- Ru(acac)2(CO)2 adsorbed on Ru(10-15) precovered with 5.9 CO per nm², 1.69 nm² cell, acac: acetylacetonate: r2SCAN+rVV10//rev-vdW-DF2 (remark: the same calculation in rev-vdW-DF2 missed its lab check on clean surfaces; an adsorbed state may be short-lived; it binds differently on the clean surface) coverage-induced change in adsorption energy from the clean surface (positive if weaker) 0.47 eV